Simulation summary

Formula	Case	Method	Remark	Result
fluorinated silicate glass (SiOF) containing 7 at.% F (Si36F8O68 cell)	reaction Si-O + HBr → Si-Br + H-O of one molecule with one Si-O bond, single site selected for low ETS, d(Si–O) = 1.62 Å, θ(Si–O–Si) = 133°, attacked Si bonded to 1 F + 3 O, leaving O to 2 Si	transition-state theory on r2SCAN+rVV10	not checked against measurements; the glass is a bond-switching model; may be several orders of magnitude too high; rough, as the saddle's unstable mode wasn't resolved; no tunnelling or back reaction	log10(k/s⁻¹) at 25 °C, with the molecule already next to the bond -12.5; log₁₀ of the pseudo-first-order rate constant per bond in s⁻¹, in equilibrium with gas at 1 bar and 25 °C -13.0
inward diffusion of N at the Co/Si-terminated CoSi(100) surface	1.3 N atoms/nm², from its most stable site up to 2.15 Å deep to that 2.15 to 4.3 Å deep	BEEF-vdW + harmonic transition-state theory on rescaled rev-vdW-DF2 geometries and vibrations	not checked against measurements; a lower route may have been missed	log₁₀ rate constant (s⁻¹) at 200 °C -4.5; log₁₀ rate constant (s⁻¹) at 300 °C -1.4; log₁₀ rate constant (s⁻¹) at 400 °C 0.8
SnO2 (amorphous)	reaction Sn-O + NH3 → Sn-NH2 + H-O of one molecule with one Sn-O bond, single reaction site picked for a low TS: breaking bond 2.05 Å, first shell of attacked Sn 5 O, first shell of leaving O 3 Sn, angles to the bond at leaving atom 106° and 126°	transition-state theory on r2SCAN+rVV10	not checked against measurements; a learned potential made the glass; other bonds change too; may be several orders of magnitude too high; the search is unsure in glasses with a metal; includes the molecule's move from another atom, where it may react more easily; the attacked bond doesn't fully break; no tunnelling or back reaction	log10(k/s⁻¹) at 25 °C, with the molecule already next to the bond 7.1
outward diffusion of H at the Mo/Si-terminated tetragonal MoSi2(110) surface	1.9 H/nm², subsurface (≤ 2.15 Å deep) → surface, most stable site of each, w/o tunneling	BEEF-vdW + harmonic transition-state theory on rescaled rev-vdW-DF2 geometries and vibrations	not checked against measurements	log₁₀ rate constant (s⁻¹) at 200 °C 11.1; log₁₀ rate constant (s⁻¹) at 300 °C 11.5; log₁₀ rate constant (s⁻¹) at 400 °C 11.7
F diffusion toward the bulk at the Si-terminated PtSi(011) surface	b < a < c, 1.3 × 10¹⁴ cm⁻² F, initial state the most stable surface site, final state the most stable site up to 2.37 Å deep	r2SCAN+rVV10 + harmonic transition-state theory on rescaled rev-vdW-DF2 geometries and vibrations	not checked against measurements; the saddle leads to a state with a displaced host atom	log₁₀ rate constant (s⁻¹) at 200 °C -37.3; log₁₀ rate constant (s⁻¹) at 300 °C -28.6; log₁₀ rate constant (s⁻¹) at 400 °C -22.5
near-surface diffusion of S deeper into Si/Ti-terminated Ti5Si3(0001)	S areal density 2.1 nm⁻², from the energetically preferred site in the top 2.15 Å to that 2.15–4.3 Å below the surface	RPBE + harmonic transition-state theory on rescaled rev-vdW-DF2 geometries and vibrations	not checked against measurements	log₁₀ rate constant (s⁻¹) at 200 °C -24.0; log₁₀ rate constant (s⁻¹) at 300 °C -17.6; log₁₀ rate constant (s⁻¹) at 400 °C -13.0
inward boron diffusion at WSi2(112) (tetragonal phase, Si-terminated)	B areal density 1.2 nm⁻², from the energetically preferred site in the top 2.15 Å to that 2.15–4.3 Å below the surface	RPBE + harmonic transition-state theory on rescaled rev-vdW-DF2 geometries and vibrations	not checked against measurements; a lower route may have been missed; the saddle leads to a state with a displaced host atom	log₁₀ rate constant (s⁻¹) at 200 °C 0.9; log₁₀ rate constant (s⁻¹) at 300 °C 3.0; log₁₀ rate constant (s⁻¹) at 400 °C 4.5
inward migration of carbon at the stepped (211) surface of rhodium	C areal density 1.4 nm⁻², from the energetically preferred site in the top 2.15 Å to that 2.15–4.3 Å below the surface	r2SCAN+rVV10 + harmonic transition-state theory on rescaled rev-vdW-DF2 geometries and vibrations	the same calculation in rev-vdW-DF2 missed its lab check; the slab may have a lower magnetic state	log₁₀ rate constant (s⁻¹) at 200 °C -9.5; log₁₀ rate constant (s⁻¹) at 300 °C -5.6; log₁₀ rate constant (s⁻¹) at 400 °C -2.8